Relaxed structures from a DFT study of an O vacancy holding one H in amorphous Al-Sn-Zn oxide (Al:Sn:Zn = 1:2:4)

They can include metastable forms and reference structures, such as a clean host or a free molecule. Learned potentials proposed many of the starting structures, and made any amorphous part.

A periodic cell (Al10HO94Sn20Zn40, net moment 1 μB), relaxed in r2SCAN:
165
Lattice="12.6498 0 0 0 12.6498 0 0 0 12.6498" pbc="T T T"
O 12.165 0.6 0.09
O 7.445 6.027 0.074
O 10.143 8.04 0.111
O 5.454 11.041 0.142
Zn 5.611 3.155 0.304
O 4.451 6.888 0.268
O 5.491 1.25 0.541
O 1.856 6.049 0.464
O 12.49 3.632 0.677
Al 3.766 10.864 0.724
O 9.947 4.984 0.759
O 2.975 9.274 0.764
Sn 9.929 10.08 0.82
O 7.572 3.457 1.112
O 1.358 11.409 1.071
Sn 0.833 9.509 1.206
Sn 3.504 5.325 1.251
O 8.118 9.267 1.454
O 10.213 2.089 1.627
Zn 10.225 6.813 1.609
O 2.031 1.218 1.696
Zn 6.956 5.296 1.846
Zn 4.537 8.043 1.829
Zn 11.226 0.302 1.851
Zn 8.306 1.865 1.916
O 5.201 4.401 1.978
O 11.592 9.454 1.958
O 9.755 11.71 1.969
Zn 1.206 2.944 2.055
Sn 10.97 3.985 2.205
Zn 5.238 0.572 2.324
O 3.834 11.645 2.376
O 11.609 5.886 2.624
O 2.628 4.102 2.713
O 5.543 9.353 2.7
O 7.188 0.639 2.829
O 6.335 6.763 2.929
O 3.342 6.873 2.851
Sn 1.875 12.159 2.896
Sn 7.356 8.473 3.122
O 9.032 7.164 3.177
O 1.326 9.719 3.211
O 12.61 0.025 3.261
Zn 8.319 11.677 3.267
O 12.366 3.064 3.353
Zn 4.44 3.444 3.459
O 9.501 4.123 3.655
Zn 12.045 9.71 3.855
Zn 4.684 10.565 3.942
O 4.706 1.661 3.982
Zn 2.461 8.255 4.01
Zn 2.629 5.472 4.081
Zn 12.305 6.59 4.216
O 7.774 9.987 4.32
O 10.331 1.184 4.536
Sn 12.318 1.51 4.631
Sn 9.337 5.872 4.703
Zn 5.761 6.134 4.668
O 10.551 10.547 4.719
Zn 6.494 0.994 4.765
O 2.506 12.112 4.809
O 1.468 6.731 4.901
Zn 9.191 2.661 4.954
O 4.337 4.806 5
O 11.478 8.189 4.975
O 5.601 11.828 5.026
Zn 3.24 1.249 5.148
O 1.517 2.108 5.171
O 3.575 9.338 5.215
O 8.231 12.454 5.173
O 7.478 5.265 5.258
O 11.163 5.612 5.618
O 6.182 7.667 5.827
Al 10.067 9.138 5.757
Sn 10.133 12.143 5.813
O 7.428 2.359 5.857
O 9.048 7.6 5.929
Zn 2.344 10.623 6.027
H 0.702 9.915 6.107
Sn 7.103 11.032 6.111
O 12.223 12.616 6.057
O 12.028 2.501 6.519
O 9.448 3.825 6.585
Zn 4.748 8.688 6.617
Al 4.086 4.439 6.733
Al 1.316 2.892 6.779
Zn 1.588 6.258 6.786
O 8.929 10.345 6.763
O 3.162 2.934 6.864
Al 7.549 7.333 6.869
Sn 7.461 4.1 6.985
Zn 11.48 7.166 6.961
O 0.7 4.533 7.157
Sn 11.282 4.255 7.26
O 3.305 5.813 7.448
O 11.023 9.077 7.368
O 6.75 0.017 7.506
O 5.808 10.221 7.452
Zn 8.074 1.361 7.589
O 5.543 4.213 7.641
O 7.756 5.876 7.845
Sn 11.966 0.827 7.889
O 0.625 7.482 7.947
Sn 0.297 9.548 7.893
O 9.942 1.399 8.122
O 2.279 10.14 8.065
O 1.166 1.778 8.244
O 10.807 5.906 8.321
O 7.844 8.356 8.322
O 3.689 0.026 8.362
Zn 3.473 1.894 8.512
O 4.852 8.041 8.487
O 0.047 11.62 8.451
Zn 9.519 9.568 8.625
O 7.345 2.934 8.774
Sn 5.501 11.875 8.854
Zn 9.073 6.643 9.032
Zn 4.078 6.359 9.114
Zn 2.102 11.88 9.126
O 11.404 3.378 9.213
Zn 3.3 9.085 9.339
Sn 6.33 9.1 9.407
Al 5.837 3.927 9.541
O 7.294 10.902 9.642
O 10.111 11.146 9.636
Zn 1.125 6.388 9.659
O 4.201 3.102 9.794
Al 10.097 1.836 9.886
Zn 0.557 2.82 9.887
O 12.528 9.459 9.86
O 4.708 10.323 9.949
O 11.656 0.889 10.005
O 5.48 5.569 10.084
O 9.871 8.174 10.108
Zn 10.905 5.02 10.199
O 2.693 7.452 10.191
O 1.589 4.52 10.41
Sn 11.938 11.452 10.438
O 5.707 0.444 10.477
O 8.761 0.719 10.482
Zn 7.166 1.731 10.5
Al 8.664 11.607 10.513
O 9.111 5.585 10.701
O 1.205 11.879 10.841
O 12.192 6.313 10.921
Al 2.952 3.488 11.012
O 1.866 2.07 11.235
O 6.719 3.465 11.209
O 6.802 8.346 11.237
Sn 11.57 8.287 11.233
O 9.891 2.964 11.304
Zn 8.592 7.409 11.643
Zn 5.869 6.522 11.669
Sn 8.484 4.309 12.133
Zn 2.592 7.611 12.138
O 11.437 10.328 12.065
O 8.618 10.826 12.071
Al 5.101 12.648 12.057
Zn 0.482 5.119 12.25
O 0.633 8.308 12.348
O 3.389 12.261 12.278
Sn 1.533 0.469 12.438
O 3.806 3.928 12.446
Zn 11.251 2.265 12.507
Zn 6.954 9.902 12.608

A periodic cell (Al10HO94Sn20Zn40, net moment 1 μB), relaxed in HSE06:
165
Lattice="12.6498 0 0 0 12.6498 0 0 0 12.6498" pbc="T T T"
O 12.182 0.619 0.111
O 7.45 6.022 0.057
O 10.151 8.052 0.116
O 5.433 11.043 0.138
Zn 5.607 3.153 0.285
O 4.457 6.887 0.268
O 5.481 1.247 0.527
O 1.87 6.065 0.472
O 12.475 3.656 0.687
Al 3.746 10.881 0.726
O 9.928 4.973 0.779
O 2.976 9.284 0.766
Sn 9.925 10.095 0.805
O 7.569 3.455 1.089
O 1.382 11.406 1.094
Sn 3.513 5.333 1.246
Sn 0.842 9.513 1.228
O 8.122 9.275 1.444
O 10.215 2.1 1.643
Zn 10.221 6.807 1.61
O 2.03 1.239 1.668
Zn 6.947 5.307 1.824
Zn 4.513 8.059 1.82
Zn 11.227 0.306 1.862
Zn 8.302 1.869 1.898
O 11.589 9.502 1.927
O 5.201 4.406 1.965
O 9.752 11.712 1.958
Zn 1.194 2.965 2.051
Sn 10.962 3.989 2.22
Zn 5.252 0.576 2.316
O 3.832 11.661 2.373
O 11.6 5.878 2.634
O 2.638 4.107 2.692
O 5.551 9.343 2.696
O 7.193 0.644 2.828
O 6.374 6.763 2.948
O 3.362 6.858 2.85
Sn 1.892 12.23 2.875
Sn 7.364 8.48 3.103
O 9.04 7.183 3.186
O 1.297 9.622 3.208
O 12.634 0.061 3.261
Zn 8.32 11.675 3.266
O 12.355 3.061 3.355
Zn 4.446 3.449 3.449
O 9.509 4.139 3.674
Zn 12.015 9.666 3.837
Zn 4.69 10.561 3.936
O 4.702 1.663 3.978
Zn 2.455 8.223 4.021
Zn 2.651 5.46 4.075
Zn 12.299 6.561 4.24
O 7.771 9.973 4.314
O 10.341 1.187 4.551
Sn 12.316 1.52 4.642
Sn 9.336 5.894 4.698
Zn 5.787 6.124 4.677
O 10.555 10.541 4.732
Zn 6.501 0.991 4.762
O 2.499 12.124 4.779
O 1.468 6.691 4.904
Zn 9.208 2.675 4.977
O 4.347 4.796 5.004
O 11.451 8.166 4.977
O 5.626 11.814 5.022
Zn 3.236 1.262 5.155
O 1.507 2.118 5.177
O 3.57 9.338 5.211
O 8.248 12.442 5.175
O 7.507 5.261 5.279
O 11.133 5.596 5.634
Al 10.056 9.137 5.764
Sn 10.146 12.139 5.808
O 7.431 2.362 5.861
O 6.181 7.642 5.851
O 9.047 7.59 5.941
Zn 2.323 10.62 5.995
H 0.679 9.906 6.11
Sn 7.119 11.032 6.109
O 12.226 12.635 6.063
O 12.02 2.502 6.527
O 9.446 3.785 6.64
Zn 4.767 8.701 6.607
Al 4.087 4.428 6.734
Al 1.303 2.886 6.787
Zn 1.583 6.241 6.794
O 8.917 10.323 6.756
O 3.156 2.925 6.865
Al 7.55 7.317 6.88
Sn 7.466 4.093 6.995
Zn 11.463 7.165 6.966
O 0.684 4.522 7.166
Sn 11.274 4.245 7.275
O 11.026 9.078 7.368
O 5.831 10.222 7.445
O 6.763 0.003 7.511
O 3.301 5.792 7.451
Zn 8.081 1.362 7.585
O 5.546 4.205 7.633
Sn 11.955 0.826 7.891
O 7.756 5.862 7.852
O 0.621 7.486 7.937
Sn 0.291 9.543 7.894
O 9.953 1.385 8.139
O 2.26 10.142 8.059
O 1.15 1.768 8.241
O 10.808 5.894 8.323
O 7.842 8.336 8.335
O 3.705 0.025 8.378
O 0.032 11.616 8.443
Zn 3.495 1.895 8.511
O 4.854 8.057 8.487
Zn 9.517 9.562 8.624
O 7.328 2.927 8.768
Sn 5.513 11.871 8.85
Zn 9.072 6.63 9.039
Zn 4.087 6.369 9.102
Zn 2.096 11.881 9.116
O 11.406 3.38 9.226
Zn 3.305 9.093 9.324
Sn 6.334 9.103 9.397
Al 5.838 3.93 9.54
O 7.297 10.896 9.64
O 10.104 11.142 9.633
Zn 1.123 6.411 9.675
O 4.201 3.106 9.799
Al 10.103 1.824 9.897
Zn 0.569 2.829 9.873
O 12.521 9.457 9.855
O 4.724 10.325 9.927
O 11.653 0.871 10.006
O 5.478 5.567 10.078
O 9.882 8.168 10.118
Zn 10.918 5.037 10.198
O 2.699 7.463 10.191
O 1.587 4.521 10.422
Sn 11.931 11.443 10.415
O 5.71 0.429 10.474
O 8.758 0.716 10.482
Zn 7.161 1.728 10.491
Al 8.664 11.608 10.508
O 9.124 5.579 10.712
O 1.186 11.885 10.836
O 12.197 6.337 10.934
Al 2.95 3.49 11.015
O 1.87 2.069 11.234
O 6.73 3.469 11.2
Sn 11.568 8.305 11.244
O 6.802 8.353 11.221
O 9.881 2.95 11.313
Zn 8.601 7.413 11.643
Zn 5.872 6.531 11.658
O 11.408 10.338 12.035
Al 5.088 12.644 12.049
Sn 8.488 4.307 12.129
Zn 2.59 7.623 12.139
O 8.611 10.839 12.07
Zn 0.495 5.135 12.264
O 3.373 12.267 12.271
Sn 1.523 0.47 12.423
O 3.8 3.938 12.445
O 0.625 8.342 12.36
Zn 11.246 2.276 12.528
Zn 6.947 9.916 12.594

A periodic cell (Al10HO94Sn20Zn40, charge -1), relaxed in r2SCAN:
165
Lattice="12.6498 0 0 0 12.6498 0 0 0 12.6498" pbc="T T T"
O 12.185 0.609 0.049
O 7.451 6.018 0.102
O 10.175 8.021 0.127
O 5.457 11.026 0.143
Zn 5.62 3.142 0.342
O 4.482 6.9 0.308
O 1.884 6.064 0.469
O 5.541 1.231 0.583
O 12.514 3.635 0.651
Al 3.754 10.864 0.701
O 9.962 4.953 0.752
O 2.993 9.264 0.777
Sn 9.941 10.077 0.799
O 1.432 11.404 1.035
O 7.584 3.447 1.144
Sn 0.856 9.517 1.221
Sn 3.525 5.335 1.266
O 8.156 9.204 1.437
O 2.065 1.228 1.649
O 10.242 2.076 1.611
Zn 10.226 6.77 1.624
Zn 11.273 0.305 1.815
Zn 8.345 1.858 1.939
Zn 6.988 5.288 1.894
Zn 4.646 8.003 1.921
O 11.611 9.532 1.941
O 9.792 11.721 1.929
Zn 1.225 2.942 2.029
O 5.214 4.396 2.002
Sn 10.997 3.973 2.205
Zn 5.339 0.526 2.366
O 3.881 11.634 2.356
O 11.672 5.866 2.575
O 2.632 4.109 2.706
O 5.652 9.363 2.773
O 7.29 0.607 2.882
O 6.28 6.778 2.913
O 3.345 6.888 2.881
Sn 1.93 12.184 2.861
Sn 7.44 8.406 3.124
O 0.009 0.01 3.2
O 8.967 6.944 3.166
O 1.325 9.758 3.22
O 12.379 3.008 3.311
Zn 8.609 11.703 3.428
Zn 4.437 3.444 3.484
O 9.54 4.056 3.666
Zn 12.008 9.843 3.856
O 4.765 1.657 4.008
Zn 2.434 8.272 4.016
Zn 4.654 10.544 3.954
Zn 2.545 5.48 4.066
Zn 12.206 6.699 4.184
O 8.183 9.711 4.407
O 10.393 1.127 4.606
Sn 12.384 1.469 4.618
Zn 5.7 6.15 4.667
O 11.234 8.275 4.74
Zn 6.572 0.961 4.769
Sn 9.301 5.741 4.801
O 10.56 10.722 4.762
O 2.622 12.145 4.754
O 1.397 6.771 4.873
Zn 9.261 2.6 4.994
O 4.262 4.821 4.999
O 5.735 11.74 4.962
Zn 3.235 1.323 5.142
O 1.554 2.246 5.105
O 7.364 5.191 5.208
O 3.538 9.371 5.218
O 8.298 12.399 5.258
Al 9.799 9.191 5.507
O 11.211 5.673 5.631
O 7.482 2.315 5.892
O 6.135 7.662 5.851
O 12.633 0.033 6.018
O 9.013 7.499 5.971
H 0.686 9.866 6.04
Zn 2.241 10.681 5.964
Sn 10.203 12.168 6.056
Sn 7.117 11.05 6.214
O 9.418 4.03 6.446
O 12.006 2.526 6.497
Zn 4.704 8.714 6.624
Al 4.025 4.464 6.735
Al 1.292 2.897 6.767
Zn 1.514 6.267 6.753
O 8.857 10.256 6.815
O 3.143 2.937 6.886
Al 7.495 7.315 6.897
Sn 7.395 4.075 6.959
Zn 11.289 7.204 6.951
O 0.69 4.534 7.184
Sn 11.271 4.257 7.283
O 11.006 9.093 7.265
O 3.245 5.842 7.447
O 6.726 0.026 7.548
O 5.762 10.236 7.484
O 5.486 4.236 7.629
Zn 8.06 1.357 7.671
Sn 11.929 0.785 7.8
O 7.682 5.839 7.844
O 0.56 7.46 7.941
Sn 0.261 9.516 7.852
O 2.251 10.113 8.015
O 9.854 1.752 8.142
O 1.147 1.782 8.233
O 10.726 5.9 8.323
O 3.671 0.029 8.383
O 7.801 8.305 8.367
O 0.052 11.58 8.425
Zn 3.41 1.897 8.534
O 4.826 8.046 8.492
Zn 9.55 9.501 8.594
O 7.254 2.957 8.779
Sn 5.462 11.875 8.899
Zn 4.047 6.365 9.112
Zn 8.991 6.609 9.05
Zn 2.049 11.87 9.056
O 11.473 3.457 9.268
Zn 3.259 9.096 9.324
Sn 6.298 9.089 9.436
Al 5.805 3.935 9.537
Zn 1.125 6.404 9.638
O 10.082 11.105 9.615
O 7.252 10.894 9.66
Zn 0.594 2.859 9.844
O 4.193 3.095 9.804
O 12.512 9.44 9.835
O 11.6 0.849 9.921
Al 10.083 1.853 9.89
O 4.673 10.31 9.975
O 5.442 5.57 10.1
O 9.867 8.151 10.115
Zn 10.906 5.07 10.208
O 2.684 7.47 10.207
O 8.744 0.696 10.443
O 1.627 4.554 10.421
Sn 11.923 11.441 10.388
O 5.711 0.453 10.502
Zn 7.17 1.746 10.504
Al 8.649 11.583 10.501
O 9.098 5.578 10.721
O 1.192 11.881 10.807
O 12.21 6.33 10.926
Al 2.964 3.503 11.027
O 1.874 2.083 11.212
O 6.712 3.468 11.234
Sn 11.579 8.291 11.233
O 9.866 2.938 11.319
O 6.796 8.333 11.259
Zn 5.875 6.505 11.689
Zn 8.602 7.406 11.669
O 11.42 10.332 12.027
Al 5.127 -0.001 12.084
O 8.606 10.816 12.07
Sn 8.48 4.295 12.152
Zn 0.512 5.133 12.245
Zn 2.62 7.632 12.158
O 3.411 12.273 12.252
Sn 1.547 0.467 12.394
O 0.642 8.33 12.353
Zn 11.271 2.282 12.49
O 3.817 3.92 12.47
Zn 6.956 9.886 12.639

A periodic cell (Al10HO94Sn20Zn40, charge -1), relaxed in HSE06:
165
Lattice="12.6498 0 0 0 12.6498 0 0 0 12.6498" pbc="T T T"
O 12.2 0.621 0.074
O 7.459 6.008 0.085
O 10.191 8.027 0.129
O 5.436 11.028 0.151
Zn 5.617 3.141 0.324
O 4.49 6.892 0.312
O 1.896 6.075 0.478
O 5.529 1.23 0.58
O 12.502 3.651 0.657
Al 3.732 10.875 0.714
O 9.95 4.933 0.764
O 2.991 9.271 0.785
Sn 9.936 10.087 0.784
O 7.586 3.437 1.119
O 1.457 11.404 1.063
Sn 0.865 9.523 1.239
Sn 3.531 5.337 1.261
O 8.161 9.188 1.396
O 2.068 1.247 1.628
O 10.243 2.079 1.626
Zn 10.234 6.754 1.615
Zn 11.27 0.299 1.831
Zn 8.341 1.851 1.922
Zn 6.985 5.285 1.871
Zn 4.653 7.993 1.925
O 11.611 9.572 1.912
O 9.783 11.714 1.924
Zn 1.214 2.959 2.026
O 5.215 4.396 1.987
Sn 10.99 3.968 2.216
Zn 5.348 0.53 2.365
O 3.882 11.644 2.366
O 11.669 5.851 2.579
O 2.642 4.111 2.688
O 5.676 9.348 2.768
Sn 1.95 12.249 2.847
O 7.293 0.602 2.886
O 6.304 6.774 2.916
O 3.366 6.87 2.883
Sn 7.463 8.394 3.082
O 0.035 0.043 3.205
O 8.973 6.931 3.16
O 1.297 9.671 3.22
O 12.37 3.002 3.311
Zn 8.599 11.667 3.436
Zn 4.445 3.448 3.475
O 9.55 4.06 3.683
Zn 11.99 9.806 3.84
Zn 4.684 10.534 3.949
O 4.762 1.66 4.011
Zn 2.433 8.244 4.023
Zn 2.566 5.467 4.064
Zn 12.205 6.676 4.195
O 8.237 9.685 4.332
O 10.404 1.128 4.618
Sn 12.384 1.479 4.63
Zn 5.722 6.147 4.671
O 11.212 8.256 4.74
O 2.602 12.168 4.738
Zn 6.583 0.964 4.761
Sn 9.297 5.747 4.794
O 10.569 10.718 4.763
O 1.401 6.738 4.874
Zn 9.278 2.607 5.018
O 4.274 4.811 5.004
O 5.76 11.724 4.977
O 1.542 2.262 5.11
Zn 3.23 1.34 5.159
O 7.383 5.181 5.214
O 3.543 9.375 5.208
O 8.309 12.391 5.275
Al 9.765 9.19 5.462
O 11.186 5.665 5.633
O 7.485 2.32 5.902
O 6.137 7.653 5.864
Zn 2.235 10.677 5.937
O 12.628 0.06 6.033
O 9.006 7.49 5.962
H 0.67 9.871 6.046
Sn 10.223 12.162 6.044
Sn 7.118 11.096 6.269
O 11.992 2.534 6.507
O 9.419 4.015 6.48
Zn 4.725 8.731 6.616
Al 4.028 4.448 6.736
Al 1.276 2.895 6.772
Zn 1.514 6.26 6.763
O 8.821 10.215 6.783
O 3.139 2.922 6.881
Zn 11.266 7.221 6.934
Al 7.498 7.317 6.899
Sn 7.4 4.079 6.963
O 0.677 4.53 7.184
Sn 11.268 4.264 7.289
O 11.014 9.107 7.273
O 3.244 5.816 7.45
O 5.763 10.252 7.5
O 6.724 0.03 7.589
O 5.491 4.219 7.621
Zn 8.063 1.375 7.672
Sn 11.91 0.794 7.806
O 7.679 5.838 7.838
O 0.566 7.472 7.934
Sn 0.256 9.517 7.857
O 2.234 10.115 8.02
O 9.874 1.719 8.153
O 1.131 1.785 8.234
O 10.729 5.909 8.312
O 3.676 0.028 8.416
O 7.796 8.296 8.377
O 0.037 11.585 8.422
Zn 3.413 1.899 8.538
O 4.827 8.061 8.49
Zn 9.552 9.498 8.583
O 7.258 2.963 8.775
Sn 5.455 11.869 8.924
Zn 4.057 6.372 9.101
Zn 8.989 6.601 9.052
Zn 2.032 11.87 9.055
O 11.466 3.471 9.267
Zn 3.261 9.1 9.319
Sn 6.298 9.089 9.431
Al 5.808 3.937 9.536
O 10.071 11.104 9.607
Zn 1.125 6.433 9.654
O 7.247 10.888 9.663
Zn 0.598 2.88 9.831
O 4.192 3.1 9.807
O 12.507 9.444 9.834
O 11.593 0.838 9.924
Al 10.079 1.838 9.901
O 4.682 10.303 9.978
O 5.448 5.57 10.09
O 9.876 8.148 10.124
Zn 10.918 5.099 10.194
O 2.694 7.475 10.213
O 8.733 0.692 10.438
O 1.624 4.554 10.433
Sn 11.912 11.435 10.367
O 5.706 0.441 10.517
Zn 7.159 1.742 10.502
Al 8.646 11.582 10.495
O 9.108 5.57 10.724
O 1.168 11.886 10.812
O 12.216 6.355 10.936
Al 2.959 3.502 11.029
O 1.874 2.081 11.212
O 6.719 3.471 11.225
O 6.795 8.336 11.243
Sn 11.578 8.309 11.24
O 9.854 2.918 11.326
Zn 5.88 6.509 11.681
Zn 8.614 7.409 11.669
O 11.388 10.343 11.998
Sn 8.486 4.29 12.145
O 8.6 10.833 12.069
Al 5.11 12.645 12.094
Zn 2.62 7.644 12.168
Zn 0.522 5.148 12.258
O 3.394 12.275 12.256
Sn 1.537 0.47 12.387
O 0.634 8.362 12.364
Zn 11.265 2.286 12.511
O 3.811 3.929 12.466
Zn 6.948 9.9 12.618

A periodic cell (Al10O95Sn20Zn40), relaxed in r2SCAN:
165
Lattice="12.6498 0 0 0 12.6498 0 0 0 12.6498" pbc="T T T"
O 12.178 0.729 0.017
O 7.426 6.085 0.096
O 10.089 8.084 0.113
O 5.454 11.048 0.075
O 1.938 5.955 0.238
Zn 5.611 3.166 0.29
Zn 0.099 5.677 0.317
O 4.479 6.919 0.349
O 5.507 1.254 0.501
O 2.843 9.345 0.591
Al 3.763 10.848 0.627
O 12.505 3.76 0.818
O 9.954 5.011 0.818
Sn 9.968 10.128 0.831
O 1.238 11.473 0.995
O 7.537 3.539 1.141
Sn 3.489 5.316 1.23
Sn 0.728 9.569 1.164
O 8.153 9.415 1.546
Zn 10.189 6.86 1.622
O 2.032 1.216 1.669
O 10.245 2.161 1.687
Zn 11.332 0.365 1.776
O 9.809 11.86 1.826
Zn 8.339 2.005 1.926
Zn 6.902 5.392 1.871
O 5.186 4.426 1.996
Zn 4.626 7.932 2.024
O 11.549 9.558 2.038
Zn 1.213 2.923 2.097
Zn 5.221 0.585 2.281
Sn 10.995 4.024 2.296
O 3.826 11.623 2.28
O 11.788 5.965 2.434
O 2.616 4.119 2.713
O 5.601 9.411 2.687
O 7.186 0.801 2.812
O 3.197 6.907 2.819
Sn 1.861 12.098 2.833
O 6.225 6.829 2.99
O 8.867 7.019 3.072
Sn 7.366 8.504 3.138
O 1.364 9.802 3.11
O 12.625 0.061 3.229
Zn 8.557 12.096 3.179
O 12.387 3.091 3.447
Zn 4.42 3.446 3.461
O 9.584 4.196 3.751
O 4.693 1.646 3.95
Zn 4.587 10.569 3.907
Zn 2.61 5.505 4.085
Zn 2.318 8.302 4.09
Zn 12.135 9.692 4.11
Zn 12.241 6.654 4.198
O 10.284 1.161 4.501
Sn 12.286 1.468 4.637
O 11 8.064 4.638
Sn 9.328 5.983 4.735
Zn 5.764 6.078 4.723
O 7.97 9.517 4.72
O 10.505 10.577 4.704
O 2.594 12.059 4.711
Zn 6.462 0.969 4.761
O 1.381 6.698 4.916
O 5.689 11.752 4.908
Zn 9.192 2.668 4.967
O 4.305 4.782 5.003
Zn 3.218 1.205 5.072
O 8.23 12.361 5.066
O 1.496 2.008 5.218
O 3.63 9.3 5.162
O 7.509 5.209 5.272
Al 9.789 9.135 5.589
O 11.132 5.606 5.676
O 7.413 2.323 5.824
O 0.661 9.608 5.811
Sn 10.092 12.138 5.817
Zn 2.31 10.576 5.934
O 6.066 7.495 5.986
O 12.127 12.537 6.016
O 8.983 7.485 6.098
Sn 7.107 10.979 6.095
O 12.001 2.423 6.539
Zn 4.691 8.655 6.643
O 9.434 3.613 6.729
Al 4.058 4.456 6.748
Al 1.318 2.841 6.791
Zn 1.511 6.226 6.825
O 8.977 10.509 6.83
O 3.137 2.954 6.898
Sn 7.444 4.046 6.982
Al 7.457 7.249 6.984
Zn 11.312 7.106 7.063
Sn 11.264 4.193 7.244
O 0.655 4.461 7.157
O 10.942 8.988 7.246
O 6.713 0.004 7.427
O 3.282 5.853 7.418
O 5.801 10.195 7.433
O 9.941 0.655 7.5
Zn 8.076 1.319 7.587
O 5.526 4.196 7.649
Sn 0.258 9.426 7.768
Sn 12.009 0.73 7.855
O 7.717 5.786 7.936
O 0.513 7.367 8.016
O 2.235 10.081 8.009
O 1.152 1.714 8.24
O 3.683 0.025 8.325
O 10.779 5.762 8.4
O 7.803 8.342 8.358
O 0.025 11.514 8.379
Zn 3.524 1.896 8.511
O 4.818 8.045 8.543
Zn 9.527 9.502 8.573
O 7.353 2.868 8.74
Sn 5.49 11.877 8.809
Zn 2.102 11.812 9.046
Zn 4.004 6.358 9.13
Zn 9.056 6.568 9.069
O 11.261 3.197 9.212
Zn 3.247 9.087 9.333
Sn 6.294 9.119 9.431
Al 5.833 3.942 9.549
O 7.277 10.924 9.629
O 10.113 11.029 9.654
Zn 0.615 2.887 9.797
O 4.267 3.044 9.827
Zn 1.114 6.312 9.79
O 12.52 9.369 9.823
O 11.564 0.762 9.887
O 4.671 10.355 9.918
Al 10.199 1.874 10.089
O 1.739 4.473 10.077
O 5.423 5.57 10.109
O 9.856 8.115 10.088
O 2.649 7.477 10.228
O 8.806 0.752 10.275
Zn 10.919 4.948 10.26
O 5.736 0.447 10.437
Sn 11.962 11.341 10.36
Zn 7.17 1.743 10.458
Al 8.681 11.606 10.458
O 9.126 5.569 10.751
O 1.188 11.912 10.764
Al 2.965 3.53 10.976
O 12.143 6.234 11.053
O 1.843 2.133 11.223
O 6.774 3.482 11.195
Sn 11.541 8.238 11.222
O 6.787 8.384 11.266
O 9.905 2.97 11.444
Zn 8.56 7.445 11.634
Zn 5.829 6.552 11.679
Al 5.1 0.012 12.008
O 11.517 10.304 12.074
O 8.649 10.875 12.054
Sn 8.47 4.364 12.192
Zn 2.624 7.659 12.173
O 3.383 12.278 12.218
Sn 1.538 0.501 12.381
O 3.847 3.934 12.418
O 0.452 8.099 12.547
Zn 11.358 2.437 12.607
Zn 6.993 9.957 12.638
